DFT results

Q: What does evGW0@PBEsol give for Na6Si2O7 (space group P2/c) (+2% biaxial strain in the (001) plane)?
A: The calculated min. direct gap is 6.461 eV.

Task: estimate the DFT-r2SCAN result for KAlSe$_{2}$ (space group I4/mcm, tetragonal) (+1.2% (001) biaxial strain).
Answer: calculated min. direct gap 3.647 eV

Q: What does r2SCAN+rVV10 give for silicon diselenide (SiSe$_{2}$) (space group P$\bar{3}$m1, trigonal)?
A: The calculated min. direct gap is 1.450 eV.

Q: What does DFT-r2SCAN give for Mg2Cd2S3Se (space group Pmm2)?
A: The calculated min. direct gap is 2.410 eV.